| compound | space group | case | functional | energy of formation [eV per atom] |
|---|---|---|---|---|
| cubic Th3Pb | Pm-3m | - | r2SCAN | -0.2 |
| rhombohedral Tl3AsSe3 (thallium arsenic selenide) | R3m | - | r2SCAN | -0.4 |
| triclinic La4AuSi5O18 | P1 | - | r2SCAN | -2.9 |
| Pm2Se3 | Pnma | - | r2SCAN | -2.2 |
| Rh | Fm-3m | no spin | r2SCAN | 0.0 |
| cubic V6CoRh | Pm-3 | - | r2SCAN | -0.3 |
| Y2OsC2 | Pnma | - | r2SCAN+rVV10 | -0.5 |
| monoclinic K2PbTe2 | C2/c | - | r2SCAN+rVV10 | -0.9 |